Calculated properties

compound	case	theory	remark	net growth per cycle of molybdenum at a deposition temperature of 100 °C [atoms/nm²]	net growth per cycle of silicon at a deposition temperature of 100 °C [atoms/nm²]
thermal ALD of Mo5Si3 on Si-terminated Mo5Si3(110) from MoOCl4, then SiH3N(CH3)2	doses: 10 Pa for 2 s then 100 Pa for 10 s, with 5 s purges	a mean-field microkinetic model on optB88-vdW//rev-vdW-DF2 (worse than guessing on published processes)	this model missed its lab check; saturation is unsure, as dense layers rebuild the surface; no growth of Mo5Si3, with solid SiO2 favoured; that may be false, as this functional puts deposition too far uphill	0.00	0.00